Simulation summary

Q: What does HSE give for a neutral vacancy on the oxygen sublattice (VO) in Zr3GaO in Cmcm (30-atom cell, chemical potentials of the pure elements) (remark: doubtful: it includes the strain energy of another functional's geometry)?
A: The energy of formation is 5.7 eV.

Q: What does r²SCAN give for a neutral vacancy on the niobium sublattice (VNb) (site 2 of 5) in TaNb5As3P3 in Imm2 (48-atom cell, chemical potentials of the pure elements)?
A: The energy of formation is 4.2 eV.

Task: estimate the r²SCAN+SOC result for a neutral tantalum-on-molybdenum antisite (TaMo) (site 2 of 5) in TaWMo14 in P4/mmm (32-atom cell, chemical potentials of the pure elements) (remark: doubtful: it includes the strain energy of another functional's geometry).
Answer: energy of formation -0.6 eV

Task: estimate the r²SCAN result for a neutral vacancy on the aluminum sublattice (VAl) in TiAgCuAl in P4mm (32-atom cell, chemical potentials of the pure elements) (remark: doubtful).
Answer: energy of formation 2.9 eV

Q: What does rSCAN give for a neutral Ir vacancy in RuIrCu2Al8 in P422 (48-atom cell, from the pure elements) (remark: doubtful: it includes the strain energy of another functional's geometry)?
A: The energy of formation is 2.6 eV.

Q: What does r²SCAN give for a neutral vacancy on the strontium sublattice (VSr) in SrAuAs in P6_3/mmc (24-atom cell, chemical potentials of the pure elements) (remark: doubtful)?
A: The energy of formation is 4.1 eV.

Task: estimate the SCAN+rVV10 result for a neutral vacancy on the indium sublattice (VIn) (site 2 of 2) in MoPt12In3 in P4/mmm (32-atom cell, chemical potentials of the pure elements) (remark: doubtful: it includes the strain energy of another functional's geometry).
Answer: energy of formation 2.9 eV

Task: estimate the GGA-PBEsol result for a neutral platinum-on-aluminum antisite (PtAl) in PtCu3Al in R3m (35-atom cell, chemical potentials of the pure elements) (remark: doubtful).
Answer: energy of formation -1.5 eV

Task: estimate the PET-OMAD-S (machine-learned potential) result for a neutral copper interstitial (Cu_i) in ScCu6O8 in Fm-3m (60-atom cell, chemical potentials of the pure elements).
Answer: energy of formation 2.0 eV

Q: What does HSE give for a neutral niobium interstitial (Nb_i) in Ta7NbC4 in P3m1 (48-atom cell, chemical potentials of the pure elements) (remark: doubtful: it includes the strain energy of another functional's geometry)?
A: The energy of formation is 8.2 eV.

Task: estimate the MACE-MPA-0 (machine-learned potential) result for the neutral lithium interstitial (Li_i) in Pb8S3SeTe4 in R-3m (32-atom cell, chemical potentials of the pure elements).
Answer: energy of formation -0.8 eV

Task: estimate the LDA result for a neutral vacancy on the gold sublattice (VAu) in CaAu in Cmcm (24-atom supercell, Au-rich conditions) (remark: doubtful: it includes the strain energy of another functional's geometry).
Answer: energy of formation 1.6 eV

Task: estimate the PET-OMat-S (machine-learned potential) result for a neutral Ni interstitial in HfNiGe in F-43m (24-atom cell, from the pure elements).
Answer: energy of formation 0.7 eV

Task: estimate the BEEF-vdW result for a neutral vacancy on the gallium sublattice (VGa) (5-fold site) in BaPt2Ga2 in P4/nmm (30-atom cell, chemical potentials of the pure elements) (remark: doubtful: it includes the strain energy of another functional's geometry).
Answer: energy of formation 1.3 eV

Task: estimate the SOGGA result for a neutral Ta vacancy (site 3 of 3) in Ta3WS7Se in Cm (36-atom cell, from the pure elements) (remark: doubtful: it includes the strain energy of another functional's geometry).
Answer: energy of formation 6.2 eV

Q: What does GGA-PBEsol give for a neutral iodine interstitial (I_i) in potassium dichloroiodate (KICl2) in R-3m (28-atom cell, chemical potentials of the pure elements)?
A: The energy of formation is 0.5 eV.

Q: What does optB88-vdW give for a neutral copper interstitial (Cu_i) in La2Ir4CuGa3 in P-4m2 (30-atom cell, chemical potentials of the pure elements) (remark: doubtful: it includes the strain energy of another functional's geometry)?
A: The energy of formation is 1.8 eV.

Q: What does SCAN+rVV10 give for a neutral Ga vacancy (site 2 of 2) in Ga3AlSb4 in C2221 (32-atom cell, from the pure elements) (remark: doubtful: it includes the strain energy of another functional's geometry)?
A: The energy of formation is 2.6 eV.

Task: estimate the GGA-PBEsol result for a neutral vacancy on the silver sublattice (VAg) in SrAgAl6 in P4/mmm (32-atom cell, chemical potentials of the pure elements).
Answer: energy of formation 1.2 eV

Q: What does BEEF-vdW give for the neutral copper interstitial (Cu_i) in SnSi11 in P31m (36-atom supercell, Sn-rich conditions) (remark: doubtful: it includes the strain energy of another functional's geometry)?
A: The energy of formation is 1.5 eV.

Task: estimate the LDA result for a neutral Si vacancy (next to 2 Ge and 2 Si) in SiGe in R3 (32-atom cell, Si-rich) (remark: doubtful: it includes the strain energy of another functional's geometry).
Answer: energy of formation 1.5 eV

Task: estimate the PET-MAD-S 1.6 (machine-learned potential) result for the neutral carbon interstitial (C_i) in Sc5SbTe4 in I4/m (30-atom cell, chemical potentials of the pure elements).
Answer: energy of formation 1.6 eV

Task: estimate the HSE result for a neutral Kr interstitial in K2BaThS4 in P2/m (32-atom cell, from the pure elements) (remark: doubtful: it includes the strain energy of another functional's geometry).
Answer: energy of formation 2.0 eV

Task: estimate the r²SCAN result for a neutral vacancy on the ruthenium sublattice (VRu) in WRuCo2 in P4/mmm (32-atom cell, chemical potentials of the pure elements).
Answer: energy of formation 2.4 eV

Task: estimate the SevenNet-0+D3(BJ) (machine-learned potential) result for a neutral zirconium-on-bismuth antisite (ZrBi) (site 2 of 2) in CaBi2ZrO6 in R3 (30-atom cell, chemical potentials of the pure elements).
Answer: energy of formation -4.7 eV

Task: estimate the GGA-PBEsol result for a neutral C vacancy (next to 3 Si and 1 Sn) in Sn2Si4C3Ge3 in P1 (24-atom cell, from the pure elements).
Answer: energy of formation -0.3 eV

Task: estimate the GGA-PBEsol result for a neutral Cr vacancy in CrAu3 in I4/mmm (32-atom cell, Au-rich).
Answer: energy of formation 0.6 eV

Task: estimate the GGA-PBEsol result for a neutral magnesium interstitial (Mg_i) in MgHgZnS3 in P3m1 (48-atom cell, chemical potentials of the pure elements).
Answer: energy of formation 0.1 eV

Q: What does LDA give for a neutral Te vacancy (site 2 of 4) in MgCd2SeTe2 in Cm (36-atom cell, from the pure elements) (remark: doubtful: it includes the strain energy of another functional's geometry)?
A: The energy of formation is 3.3 eV.

Task: estimate the HSE result for a neutral vacancy on the sulfur sublattice (VS) (site 3 of 4) in Cd4ZnS4Te in Imm2 (30-atom cell, chemical potentials of the pure elements) (remark: doubtful: it includes the strain energy of another functional's geometry).
Answer: energy of formation 3.2 eV

Q: What does r²SCAN+rVV10 give for a neutral vacancy on the manganese sublattice (VMn) (next to 7 Ni and 5 Pd) in Mn2FePd3Ni6 in Amm2 (24-atom cell, chemical potentials of the pure elements) (remark: doubtful: it includes the strain energy of another functional's geometry)?
A: The energy of formation is 2.7 eV.

Q: What does HSE give for a neutral vacancy on the palladium sublattice (VPd) in CaPtPdGa2 in I-4m2 (25-atom cell, chemical potentials of the pure elements) (remark: doubtful: it includes the strain energy of another functional's geometry)?
A: The energy of formation is 1.3 eV.